| Crystal | Symmetry | Method | T_N (fit to magnetic configurations) [K] |
|---|---|---|---|
| KNiCl3 | Pm-3m | r2SCAN+U+rVV10 fit to orders, Monte Carlo | 377 |